Simulation summary

We ran r2SCAN+D3(BJ)-ATM on the (100) surface of Sr2ZnSb2 [Cmc21] (9.2 Å film) and found that its surface energy per unit area is 0.86 J/m2. When the (10-10) surface of Sc3Cu4Si2 [P-62m] (5.5 Å film) is calculated with r²SCAN, the surface energy per unit area is 1.95 J/m2. When InPt$_{2}$Ti$_{2}$(100) surface [P4/mbm, #127] (d$_{slab}$ = 7.4 Å) is calculated with PET-MAD-S 1.6 (machine-learned potential), the surface energy per unit area is 1.92 J/m2. When the (001) surface of LaRhSn2 [Cmcm] (4.6 Å film) is calculated with GGA-PBEsol, the surface energy per unit area is 1.04 J/m2. When ordered Cd$_{0.8}$Hg$_{0.2}$S$_{0.8}$Te$_{0.2}$(010) surface [Cm, #8] (d$_{slab}$ = 8.4 Å) is calculated with HISS (remark: doubtful: it includes the strain energy of another functional's geometry), the surface energy per unit area is 0.34 J/m2. When Cr$_{2}$Ti$_{2}$CN$_{3}$(11-20) surface [R-3m, #166] (d$_{slab}$ = 5.9 Å) is calculated with MACE-MPA-0 (machine-learned potential), the surface energy per unit area is 2.27 J/m2. We ran r2SCAN+SOC on Bi$_{2}$SnBa$_{2}$(001) surface [Immm, #71] (d$_{slab}$ = 15.3 Å) and found that its surface energy per unit area is 0.71 J/m2. When Sn$_{2}$Ag$_{2}$Ba$_{3}$(010) surface [C2/m, #12] (d$_{slab}$ = 9.9 Å) is calculated with PET-OMat-S (machine-learned potential), the surface energy per unit area is 0.47 J/m2.